A surface Hf atom (bonded to 6 O, and to F of the adsorbate; 1.5 Å below the adsorbate-free surface's top heavy atom; one of 2 alike) beside reacted XeF2 (split into Xe (on Hf) and 2 × F (on Hf)) on hydroxylated monoclinic HfO2(-111), with 2.3 terminal OH and 2.3 bridging OH per nm² (coverage 0.76 per nm²) was studied in PBEsol ΔSCF on r2SCAN+rVV10 geometries (remark: its lab check passed, but had no case like this; other products may be lower; less sure for a transition metal in a compound), where its Hf 4f7/2 binding energy shift relative to the substrate peak equals 0.03 eV.